Computed values

crystal  functional  remark  κ_AF at 300 K [W/(m K)]  thermal diffusivity at 300 K [mm²/s]
non-crystalline silicon-tellurium-sulfur (20 at.% Si, 27 at.% Te and 53 at.% S)  r2SCAN+rVV10  a learned potential made the glass; this method failed its lab check; its conductivities tend to be low  0.158  0.132
non-crystalline Al27.8Si15O28.6N28.6  r2SCAN+rVV10  a learned potential made the glass; this method failed its lab check; its conductivities tend to be low  1.39  0.616
non-crystalline Si0.378C0.427N0.195:H (18 at.% H, 2.638 g/cc)  r2SCAN+rVV10  a learned potential made the glass; this method failed its lab check; its conductivities tend to be low  1.14  0.556
non-crystalline SiC0.389 (2.301 g/cc)  r2SCAN+rVV10  a learned potential made the glass; this method failed its lab check; its conductivities tend to be low  0.735  0.423
non-crystalline Hf-Al-Si-O (cation ratio Hf:Al:Si = 48:28:24)  r2SCAN+rVV10  a learned potential made the glass; this method failed its lab check; its conductivities tend to be low  0.765  0.327
non-crystalline Si-La-Ti-O (cation ratio Si:La:Ti = 55:25:20)  r2SCAN+rVV10  a learned potential made the glass; this method failed its lab check; its conductivities tend to be low  0.698  0.352
non-crystalline (Al0.62La0.31Sc0.07)2O3  r2SCAN+rVV10  a learned potential made the glass; this method failed its lab check; its conductivities tend to be low  0.900  0.400
non-crystalline Hf32.8Lu6.7O30.3N30.3  r2SCAN+rVV10  a learned potential made the glass; this method failed its lab check; its conductivities tend to be low  0.810  0.332
non-crystalline germanium-arsenic-antimony-tellurium (15 at.% Ge, 17 at.% As, 5 at.% Sb and 63 at.% Te)  r2SCAN+rVV10  a learned potential made the glass; this method failed its lab check; its conductivities tend to be low  0.129  0.108
non-crystalline Si26.3Ca14.8O41.8N17.1  r2SCAN+rVV10  a learned potential made the glass; this method failed its lab check; its conductivities tend to be low  0.882  0.439
amorphous Al75Te25 oxide  r2SCAN+rVV10  a learned potential made the glass; this method failed its lab check; its conductivities tend to be low  0.960  0.418
non-crystalline (La0.54Al0.46)2O3  r2SCAN+rVV10  a learned potential made the glass; this method failed its lab check; its conductivities tend to be low  0.755  0.351
non-crystalline Al-Hf-Mg-O (cation ratio Al:Hf:Mg = 62:24:14)  r2SCAN+rVV10  a learned potential made the glass; this method failed its lab check; its conductivities tend to be low  1.07  0.427
non-crystalline Si-Y-Mg-O (cation ratio Si:Y:Mg = 55:36:9)  r2SCAN+rVV10  a learned potential made the glass; this method failed its lab check; its conductivities tend to be low  0.764  0.361
amorphous Al50Ti50 oxide  r2SCAN+rVV10  a learned potential made the glass; this method failed its lab check; its conductivities tend to be low  1.34  0.509
non-crystalline silicon-tellurium-selenium-sulfur (18 at.% Si, 15 at.% Te, 39 at.% Se and 28 at.% S)  r2SCAN+rVV10  a learned potential made the glass; this method failed its lab check; its conductivities tend to be low  0.135  0.110